HSE06 gives SrPbZr3O8 (Cm) an average bond length from Sr to its 6 closest atoms of 2.562 Å and an average bond length from Pb to its 6 closest atoms of 2.638 Å.
HSE06 predicts that Sr6SSe3Te2 (C2/m) has an average bond length from Sr to its 6 closest atoms of 3.192 Å.
r2SCAN predicts that SrCaNi4F12 (C2/m) has an average bond length from Sr to its 6 closest atoms of 2.398 Å and an average bond length from Ca to its 6 closest atoms of 2.319 Å.
HSE06 predicts that BaSrZn2O4 (Amm2) has an average bond length from Sr to its 6 closest atoms of 2.624 Å.
PBEsol predicts that BaSrCd2Sb2Br2 (P2/m) has an average bond length from Sr to its 6 closest atoms of 3.206 Å and an average bond length from Ba to its 6 closest atoms of 3.316 Å.
r2SCAN gives Ba3Sr3ZrO8 (C2/m) an average bond length from Sr to its 6 closest atoms of 2.630 Å and an average bond length from Ba to its 6 closest atoms of 2.671 Å.
r2SCAN predicts that CdSr3CaO5 (Cm) has an average bond length from Sr to its 6 closest atoms of 2.536 Å and an average bond length from Ca to its 6 closest atoms of 2.448 Å.
r2SCAN gives CdSr2Ca2O5 (Cm) an average bond length from Sr to its 6 closest atoms of 2.519 Å and an average bond length from Ca to its 6 closest atoms of 2.430 Å.
r2SCAN gives SrMgHfZrSb4 (P-1) an average bond length from Sr to its 6 closest atoms of 3.200 Å.